Computed values

Compound  System  Method  Remark  Arrhenius E<sub>des</sub> for intact molecular desorption at 250 °C [eV]  log10[k<sub>des</sub>,mol (s⁻¹)] at 150 °C  log10[k<sub>des</sub>,mol (s⁻¹)] at 250 °C  log10[k<sub>des</sub>,mol (s⁻¹)] at 350 °C  log10[k<sub>des</sub>,mol (s⁻¹)] at 450 °C
α-cristobalite SiO2(101) with 4.9 single silanols per nm²  MoOCl4 adsorbed, 1.63 nm² cell  transition-state theory on HSE06-D3(BJ)//r2SCAN+rVV10  not checked against measurements  0.89  6.8  8.8  10.2  11.1